DFT results

With dielectric-dependent PBE0, we obtain for InGaSb2 with an amorphous TiO2 overlayer (remark: a learned potential made the glass; this method failed its lab check) a computed insulator gap of 4.660 eV.
Calculations on 4H-SiC with an amorphous Ge0.8Sc0.2O1.9 overlayer with dielectric-dependent PBE0 (remark: a learned potential made the glass) yield a computed insulator gap of 6.281 eV.
With dielectric-dependent PBE0, we obtain for amorphous Y0.6Mg0.4O1.3 on 4H-SiC (remark: a learned potential made the glass) a computed insulator gap of 5.578 eV.
Calculations on GaN with an amorphous Ga2O3 overlayer with dielectric-dependent PBE0 (remark: a learned potential made the glass) yield a computed insulator gap of 4.686 eV.
With dielectric-dependent PBE0, we obtain for GaN with an amorphous P0.8Dy0.2O1.67N0.42 overlayer (remark: a learned potential made the glass; 4f levels left out) a computed insulator gap of 8.069 eV.
Calculations on GaP with an amorphous Al0.8Ca0.2O1.4 overlayer with dielectric-dependent PBE0 (remark: a learned potential made the glass; this method failed its lab check) yield a computed insulator gap of 6.984 eV.
With dielectric-dependent PBE0, we obtain for 4H-SiC with an amorphous Al0.8Si0.2O0.36N0.83 overlayer (remark: a learned potential made the glass) a computed insulator gap of 4.562 eV.
With dielectric-dependent PBE0, we obtain for amorphous Sc2O3 on InGaSb2 (remark: a learned potential made the glass; this method failed its lab check) a computed insulator gap of 5.777 eV.
With dielectric-dependent PBE0, we obtain for GaN with an amorphous Zn0.6Ba0.4O overlayer (remark: a learned potential made the glass) a computed insulator gap of 3.999 eV.
With dielectric-dependent PBE0, we obtain for 4H-SiC with an amorphous Ga0.6Ba0.4O1.3 overlayer (remark: a learned potential made the glass) a computed insulator gap of 5.180 eV.
With dielectric-dependent PBE0, we obtain for Si with an amorphous Ti0.9Y0.1O1.95 overlayer (remark: a learned potential made the glass; this method failed its lab check) a computed insulator gap of 4.659 eV.
With dielectric-dependent PBE0, we obtain for amorphous Nb0.9Hf0.1O2.45 on monolayer WS2 (remark: a learned potential made the glass; this method failed its lab check) a computed insulator gap of 5.354 eV.